Simulation summary

MnAl5 in I4/mcm by DFT (r2SCAN) => volume 16.3 Å³ per atom